Computed values

Task: estimate the BEEF-vdW result for the trigonal Sr₂PtSn₆ (0001) surface (#164) (18.0 Å film) (remark: doubtful: the cells may differ in a second way, such as a distortion that only some of them made, so their differences needn't come from the stated change).
Answer: density of states within about 0.2 eV of the Fermi energy 0.600 states/eV per atom

Q: What does r²SCAN give for trigonal Ba₂Rh (#164) (remark: doubtful)?
A: The density of states within about 0.2 eV of the Fermi energy is 0.608 states/eV per atom.

Q: What does r²SCAN give for the tetragonal CaMg₂Cu₄ (101) surface (#140) (11.1 Å film)?
A: The density of states within about 0.2 eV of the Fermi energy is 0.392 states/eV per atom.

Q: What does HSE12s give for the (010) surface of Fe3B (Pnma) (9.8 Å film)?
A: The density of states within about 0.2 eV of the Fermi energy is 0.214 states/eV per atom, the spin polarization P close to the Fermi level is 18.09 % and the maximum site-projected spin moment is 3.165 μB.

Task: estimate the r²SCAN result for a (10-10) film of Hf3RhPd2Al3 (about 12 Å thick (on the ordered crystal's own axes), with Ag for the outermost Pd).
Answer: density of states within about 0.2 eV of the Fermi energy 0.624 states/eV per atom

Q: What does optB88-vdW give for tetragonal Ca₂PtAu (#123) (remark: doubtful)?
A: The density of states within about 0.2 eV of the Fermi energy is 0.413 states/eV per atom.

Task: estimate the LDA result for the hexagonal PtAg₅ (101̄0) surface (#189) (12.8 Å film).
Answer: density of states within about 0.2 eV of the Fermi energy 0.297 states/eV per atom

Q: What does MVS give for the tetragonal VMo₂ (001) surface (#139) (9.2 Å film)?
A: The density of states within about 0.2 eV of the Fermi energy is 1.597 states/eV per atom.

Q: What does BEEF-vdW give for the rhombohedral Ni₃Cu (112̄0) surface (#166) (7.4 Å film)?
A: The density of states within about 0.2 eV of the Fermi energy is 1.340 states/eV per atom, the spin polarization P close to the Fermi level is -78.05 % and the maximum site-projected spin moment is 0.746 μB.

Q: What does HSE06 give for a thin (101)-oriented layer of ZrRh₅Al₄ (about 9 Å thick (on the ordered crystal's own axes), with Mg for the outermost Al)?
A: The density of states within about 0.2 eV of the Fermi energy is 0.288 states/eV per atom.

Q: What does HISS give for the orthorhombic ZrAgAl (110) surface (#63) (9.1 Å film)?
A: The density of states within about 0.2 eV of the Fermi energy is 0.513 states/eV per atom.

Q: What does HSE12s give for the rhombohedral ScHfN₂ (112̄0) surface (#166) (4.8 Å film)?
A: The density of states within about 0.2 eV of the Fermi energy is 0.452 states/eV per atom.

Q: What does HSE06 give for the (100) surface of MoRu2Ni (Imm2) (5.4 Å film)?
A: The density of states within about 0.2 eV of the Fermi energy is 0.812 states/eV per atom.

Q: What does vdW-DF3-opt2 give for the monoclinic Hf₂Mo₃Si₄ (010) surface (#14) (10.0 Å film)?
A: The density of states within about 0.2 eV of the Fermi energy is 0.566 states/eV per atom.

Q: What does r2SCAN+rVV10 give for tetragonal MoRh₃Zn₂ (#123)?
A: The density of states within about 0.2 eV of the Fermi energy is 0.581 states/eV per atom.

Task: estimate the HSE06 result for the trigonal AuCuSn₂ (101̄0) surface (#164) (7.3 Å film).
Answer: density of states within about 0.2 eV of the Fermi energy 0.437 states/eV per atom

Task: estimate the r2SCAN+rVV10 result for the (11-20) surface of CoCu5Al (R3m) (6.4 Å film).
Answer: density of states within about 0.2 eV of the Fermi energy 0.384 states/eV per atom, spin polarization P close to the Fermi level -17.59 % and maximum site-projected spin moment 2.096 μB

Task: estimate the r²SCAN result for the orthorhombic V₃W₃Cr₂ (010) surface (#71) (4.3 Å film).
Answer: density of states within about 0.2 eV of the Fermi energy 1.358 states/eV per atom

Task: estimate the HSE06 result for the (111) surface of Sc6In2N (Fm-3m) (15.4 Å film).
Answer: density of states within about 0.2 eV of the Fermi energy 0.717 states/eV per atom

Q: What does PBEsol give for a thin (100)-oriented layer of CePd₂Si₂ (about 8 Å thick, with Ca for the outermost Ce) (remark: doubtful)?
A: The density of states within about 0.2 eV of the Fermi energy is 1.022 states/eV per atom, the spin polarization P close to the Fermi level is 16.74 % and the maximum site-projected spin moment is 0.161 μB.

Task: estimate the rev-vdW-DF2 result for monoclinic HgIrCl₆ (#5).
Answer: density of states within about 0.2 eV of the Fermi energy 0.856 states/eV per atom, spin polarization P close to the Fermi level -13.80 % and maximum site-projected spin moment 0.208 μB

Q: What does WC give for a thin (010)-oriented layer of Ca₃PdCu (about 8 Å thick (on the ordered crystal's own axes), with Sr for the outermost Ca)?
A: The density of states within about 0.2 eV of the Fermi energy is 0.526 states/eV per atom.

Q: What does PBEsol give for the orthorhombic Sr₂Pd₃ (110) surface (#64) (9.7 Å film)?
A: The density of states within about 0.2 eV of the Fermi energy is 0.443 states/eV per atom.

Q: What does r²SCAN give for the (100) surface of V2MnPd6 (C2/m) (8.1 Å film)?
A: The density of states within about 0.2 eV of the Fermi energy is 0.707 states/eV per atom, the spin polarization P close to the Fermi level is 43.37 % and the maximum site-projected spin moment is 4.066 μB.